Simulation summary

Within HSE06 ΔSCF on r2SCAN+rVV10 geometries, a surface Hf atom (bonded to 6 O, and to Br of the adsorbate; 1.5 Å below the adsorbate-free surface's top heavy atom) beside the adsorbed product of the step O-HfBr3* + H2O → O-HfBr2(OH)* + HBr (earlier: HfBr4 binds at O-H and loses Br as HBr) on hydroxylated monoclinic HfO2(-111), with 2.3 terminal OH and 2.3 bridging OH per nm² (coverage 0.76 per nm²) (remark: its lab check passed, but had no case like this; the product may have lower forms; less sure for a transition metal in a compound) is found to have a Hf 4f7/2 chemical shift referenced to the substrate's own Hf 4f7/2 line of 0.56 eV.